Calculations on monoclinic Cu(BF$_4$)F [C2/c] with r²SCAN yield a hole mass (along b) of 11 m_e and a hole mass (along a) of 14 m_e. With r²SCAN, we obtain for triclinic Bi$_2$AuNpO$_8$ [P$\bar{1}$] a hole mass (at 22° from b) of 1.1 m_e, a hole mass (at 19° from [011]) of 1.5 m_e and a hole mass (at 17° from the normal to the bc plane) of 3.5 m_e. With r2SCAN+U, we obtain for monoclinic Cd$_2$NiTeO$_6$ [P2$_1$/c] a hole mass (along b) of 2.3 m_e, a hole mass (at 4° from a) of 2.4 m_e and a hole mass (at 4° from the normal to the ab plane) of 7.7 m_e. Calculations on trigonal K$_3$Ac(BO$_3$)$_2$ [P$\bar{3}$m1] with r²SCAN yield a hole mass (in the ab plane) of 1.8 m_e. With r²SCAN, we obtain for monoclinic Na$_3$PaS$_4$ [P2/c] a hole mass (at 3° from [101]) of 1.7 m_e, a hole mass (along b) of 2.3 m_e and a hole mass (at 2° from [10−1]) of 16 m_e. With r2SCAN+U, we obtain for triclinic Mo$_3$O$_4$(PO$_4$)$_3$ [P$\bar{1}$] a hole mass (along a) of 1.9 m_e and a hole mass (at 9° from the normal to the ac plane) of 8.2 m_e. With r2SCAN+U+rVV10, we obtain for tetragonal Sr$_3$Fe$_2$O$_5$Br$_2$ [I4/mmm] a hole mass (in the ab plane) of 0.69 m_e. Calculations on triclinic C$_{22}$H$_{16}$Ag$_4$N$_{14}$O$_{12}$ [P$\bar{1}$] with r2SCAN+rVV10 yield a hole mass (at 29° from [1−1−1]) of 22 m_e and a hole mass (at 23° from [101]) of 26 m_e. Calculations on monoclinic C$_4$H$_7$Cl$_3$O [P2$_1$/c] with r2SCAN+rVV10 yield a hole mass (at 13° from a) of 2.4 m_e and a hole mass (at 13° from the normal to the ab plane) of 14 m_e. Calculations on rhombohedral Mg$_2$InTaO$_6$ [R3] with r²SCAN yield a hole mass (in the ab plane) of 2.3 m_e and a hole mass (along c) of 3.8 m_e. With r2SCAN+U+rVV10, we obtain for Ag2MnSnCl6 [R-3] a hole mass (in the ab plane) of 3.8 m_e and a hole mass (along c) of 2.7 m_e. Calculations on monoclinic Rb$_2$IF$_7$ [C2/c] with r²SCAN yield a hole mass (normal to the bc plane) of 16 m_e, a hole mass (along b) of 20 m_e and a hole mass (along c) of 30 m_e. With r2SCAN+rVV10, we obtain for triclinic C$_{18}$H$_{13}$BrN$_2$O [P$\bar{1}$] a hole mass (at 6° from [1−10]) of 3.3 m_e and a hole mass (at 3° from [110]) of 4.5 m_e. With r2SCAN+U, we obtain for monoclinic CrWO$_3$ [P2$_1$/c] a hole mass (along b) of 6.2 m_e and a hole mass (at 2° from c) of 27 m_e. Calculations on NaAgVBr6 [C2] with r2SCAN+U+rVV10 yield a hole mass (along [10−1]) of 1.5 m_e, a hole mass (along b) of 1.9 m_e and a hole mass (at 5° from [101]) of 2.2 m_e. With r2SCAN+rVV10, we obtain for C7H9FO2 [C2/c] a hole mass (at 2° from a) of 1.4 m_e, a hole mass (along b) of 13 m_e and a hole mass (at 2° from the normal to the ab plane) of 20 m_e. Calculations on monoclinic CaZnSiO$_4$·H$_2$O [Cc] with r²SCAN yield a hole mass (normal to the ab plane) of 5.2 m_e, a hole mass (along a) of 9.0 m_e and a hole mass (along b) of 26 m_e. Calculations on triclinic Yb$_2$Cu$_3$(TeO$_3$)$_4$Cl$_4$ [P$\bar{1}$] with r2SCAN+rVV10 yield a hole mass (at 3° from a) of 6.1 m_e and a hole mass (at 4° from the normal to the ac plane) of 24 m_e. Calculations on monoclinic CaSeO$_4$·2H$_2$O [C2/c] with r2SCAN+rVV10 yield a hole mass (at 7° from the normal to the bc plane) of 3.2 m_e and a hole mass (at 7° from c) of 19 m_e. Calculations on monoclinic C$_6$H$_8$Cl$_2$N$_2$Pd [P2/c] with r2SCAN+rVV10 yield a hole mass (at 3° from c) of 0.42 m_e and a hole mass (at 3° from the normal to the bc plane) of 7.2 m_e. Calculations on C2H8Li2N10O3 [P-1] with r2SCAN+rVV10 yield a hole mass (at 5° from [10−1]) of 8.1 m_e and a hole mass (at 22° from [101]) of 26 m_e. With r2SCAN+rVV10, we obtain for monoclinic SrTeS2 [C2/c] a hole mass (along b) of 0.73 m_e, a hole mass (at 2° from a) of 0.83 m_e and a hole mass (at 2° from the normal to the ab plane) of 10 m_e. Calculations on monoclinic K$_6$AtCl$_5$ [C2/m] with r2SCAN+rVV10 yield a hole mass (at 20° from the normal to the ab plane) of 4.2 m_e, a hole mass (at 20° from a) of 15 m_e and a hole mass (along b) of 20 m_e. Calculations on trigonal NaYMnBr$_6$ [P$\bar{3}$1c] with r2SCAN+U+rVV10 yield a hole mass (in the ab plane) of 7.2 m_e. With r2SCAN+rVV10, we obtain for monoclinic Tl$_2$Mg$_3$Cl$_8$ [C2/m] a hole mass (at 3° from a) of 0.58 m_e, a hole mass (at 3° from the normal to the ab plane) of 1.5 m_e and a hole mass (along b) of 5.1 m_e. With r2SCAN+rVV10, we obtain for hexagonal Rb$_5$CuP$_2$ [P6$_3$/mmc] a hole mass (in the ab plane) of 2.4 m_e and a hole mass (along c) of 2.2 m_e. Calculations on GdSb3O9 [P21/m] with r²SCAN yield a hole mass (along b) of 6.3 m_e. Calculations on NiMn3Cl8 [C222] with r2SCAN+U yield a hole mass (along c) of 1.9 m_e, a hole mass (along a) of 5.8 m_e and a hole mass (along b) of 22 m_e. Calculations on monoclinic C$_{10}$H$_7$N$_3$O$_5$Zn [Cc] with r2SCAN+rVV10 yield a hole mass (at 2° from c) of 7.6 m_e, a hole mass (at 2° from the normal to the bc plane) of 20 m_e and a hole mass (along b) of 40 m_e. Calculations on monoclinic RbPuO$_4$ [P2$_1$/c] with r²SCAN yield a hole mass (along b) of 7.4 m_e, a hole mass (at 9° from c) of 16 m_e and a hole mass (at 9° from the normal to the bc plane) of 23 m_e. With r²SCAN, we obtain for monoclinic Pb$_2$ZnPuO$_8$ [C2/m] a hole mass (along b) of 1.6 m_e, a hole mass (at 3° from c) of 3.2 m_e and a hole mass (at 3° from the normal to the bc plane) of 10 m_e. With r2SCAN+rVV10, we obtain for monoclinic BaYAgS$_3$ [C2/m] a hole mass (along b) of 0.38 m_e, a hole mass (along c) of 0.73 m_e and a hole mass (normal to the bc plane) of 20 m_e.